## barium tin sulfide Ba5SnS6 [C2/m]
WC results
atomic volume: 31 Å³ per atom